DFT results

formula, symmetry, system, theory, lattice constant a [Å], lattice constant c [Å], density [g/cm³], mean distance to the nearest neighbour [Å], shortest distance from S to its first shell of neighbours [Å], longest distance from S to its first shell of neighbours [Å]
hexagonal SnSSe, P6₃mc, under biaxial strain of +2% in the (0001) plane, r2SCAN+D3(BJ), 3.817, 12.04, 5.024, 2.649, 2.623, 2.623